Task: estimate the r²SCAN result for La6Pt3Te (P21/m).
Answer: volume 32.0 A^3/atom

Task: estimate the r²SCAN result for triclinic GaRhNi4 (P-1).
Answer: volume 11.6 A^3/atom

Task: estimate the r2SCAN+rVV10 result for monoclinic NpBaK2Te4 (P2/m).
Answer: volume 39.3 A^3/atom

Task: estimate the r2SCAN+rVV10 result for monoclinic POF (P2_1).
Answer: volume 15.2 A^3/atom

Q: What does r2SCAN+rVV10 give for monoclinic PdCsS (C2/m)?
A: The volume is 28.9 A^3/atom.

Q: What does r²SCAN give for orthorhombic Zn5Ni6V (Cmmm)?
A: The volume is 11.6 A^3/atom.

Task: estimate the r²SCAN result for Y2Pd3GaSi4 (P-4m2).
Answer: volume 17.1 A^3/atom

Task: estimate the r²SCAN result for Zr2Co12Si7 (P-6).
Answer: volume 11.9 A^3/atom